DFT results

Q: What does HSE give for orthorhombic ordered Ba0.5Ca0.5O2 (Cmme, #67) (2 + 2 superlattice)?
A: The E_form is -1.9 eV/atom.

Task: estimate the SevenNet-l3i5+D3(BJ) (machine-learned potential) result for tetragonal Cd2K2O4RbTl (P4mm, #99) (2 + 2 superlattice).
Answer: E_form -1.0 eV/atom